Calculated properties

CdAg (space group P-6m2, no. 187), (11-20) face, 9.0 Å thick by PET-MAD-S 1.6 (machine-learned potential) => surface energy 0.84 J/m²
Al2GaSb3 (space group Imm2, no. 44), (010) face, 6.5 Å thick by MACE-MPA-0 (machine-learned potential) => surface energy 0.50 J/m²
palladium(II) selenide (space group P63/mmc, no. 194), (10-10) face, 9.9 Å thick by MACE-MPA-0 (machine-learned potential) => surface energy 0.36 J/m²
IrPtGeSi (space group Pmn21), (100) surface, 5.4 Å film by optB88-vdW (remark: doubtful: it includes the strain energy of another functional's geometry) => surface energy 1.72 J/m²
rutile vanadium dioxide (space group P42/mnm, no. 136), (001) face, 7.0 Å thick by DFT (PBEsol) => surface energy 1.45 J/m²
MgCo2 (space group P63/mmc), (10-10) surface, 4.1 Å film by DFT (PBEsol) => surface energy 1.85 J/m²
AlGa2As3 (space group Imm2, no. 44), (100) face, 8.1 Å thick by DFT (PBEsol) => surface energy 0.72 J/m²
PtSn4 (space group Ccce), (001) surface, 13.1 Å film by PET-OMAD-S (machine-learned potential) => surface energy 0.77 J/m²